DFT results

cubic FeO₆Sr₂Zn (space group Fm-3m, cubic), P = 3 GPa by PBEsol => density of states within about 0.2 eV of the Fermi level 0.464 states/eV per atom, spin polarisation near the Fermi level -72.10 %, largest spin moment on one atom 2.301 μB
trigonal Ag₄CoCu₃ (space group P3m1, trigonal), under biaxial strain of +1.5% in the (10-10) plane by SCAN+rVV10 => density of states within about 0.2 eV of the Fermi level 0.369 states/eV per atom, spin polarisation near the Fermi level -21.48 %, largest spin moment on one atom 1.873 μB
MoCu5 (space group P-62m), on the lattice of MoNi5 by PBEsol => density of states within about 0.2 eV of the Fermi level 0.424 states/eV per atom
RuNiCu (space group Imm2), +1.6% uniaxial strain along [010] by r2SCAN => density of states within about 0.2 eV of the Fermi level 1.424 states/eV per atom, mean Fermi velocity 2.126 10⁵ m/s, energy relative to the unstrained cell 1.058 meV/atom, uniaxial stress, positive in tension 1.787 GPa
GaNTi₂ MAX phase, uniaxially strained by +0.8% along [1-100] by HSE06 => density of states within about 0.2 eV of the Fermi level 0.321 states/eV per atom, energy relative to the unstrained cell 0.709 meV/atom, uniaxial stress, positive in tension 2.110 GPa
rhombohedral Au₂Mg₂Si₂Sr (space group R-3m, rhombohedral) by PBEsol => density of states within about 0.2 eV of the Fermi level 0.209 states/eV per atom
tetragonal B₂Ce₃N₃Ni₂ (space group I4/mmm, tetragonal), (001)-plane biaxial strain: +1%, cell clamped out of plane by PBEsol => density of states within about 0.2 eV of the Fermi level 1.141 states/eV per atom, energy relative to the unstrained cell 3.490 meV/atom, mean in-plane stress, positive in tension 4.119 GPa
monoclinic vanadium(III) bromide (space group C2/m, monoclinic), in the unit cell of VCl₃ by LDA => density of states within about 0.2 eV of the Fermi level 0.702 states/eV per atom, spin polarisation near the Fermi level 99.03 %, largest spin moment on one atom 2.057 μB
tetragonal Fe₆SnTl (space group P4/mmm, tetragonal) by r2SCAN => density of states within about 0.2 eV of the Fermi level 0.826 states/eV per atom, spin polarisation near the Fermi level -60.00 %, largest spin moment on one atom 2.757 μB
cubic Cu₃S₄Zr (space group P-43m, cubic), under biaxial strain of -1.5% in the (001) plane by r2SCAN => density of states within about 0.2 eV of the Fermi level 0.991 states/eV per atom, energy relative to the unstrained cell 2.870 meV/atom, mean in-plane stress, positive in tension -1.394 GPa
cubic CuLaO₃, P = 4 GPa by PBEsol => density of states within about 0.2 eV of the Fermi level 0.219 states/eV per atom
cubic Ni₇V (space group Fm-3m, cubic), under biaxial strain of +2% in the (001) plane by PBEsol => density of states within about 0.2 eV of the Fermi level 1.264 states/eV per atom, spin polarisation near the Fermi level -40.87 %, largest spin moment on one atom 0.629 μB, energy relative to the unstrained cell 5.797 meV/atom, mean in-plane stress, positive in tension 4.501 GPa
IrCo5Pt2 (space group Amm2) by HSE12 => density of states within about 0.2 eV of the Fermi level 0.244 states/eV per atom, spin polarisation near the Fermi level -15.64 %, largest spin moment on one atom 2.408 μB
BaRhSO6 (space group P312), +0.75% shear strain between [0001] and [11-20] by N12 => density of states within about 0.2 eV of the Fermi level 0.418 states/eV per atom, spin polarisation near the Fermi level -66.60 %, largest spin moment on one atom 0.485 μB
monoclinic Al₅IrTi₂ (space group C2/m, monoclinic) by r2SCAN => density of states within about 0.2 eV of the Fermi level 0.478 states/eV per atom
Co2RuNi2Al5 (space group P4mm) by LDA => density of states within about 0.2 eV of the Fermi level 0.498 states/eV per atom, spin polarisation near the Fermi level 1.87 %, largest spin moment on one atom 0.117 μB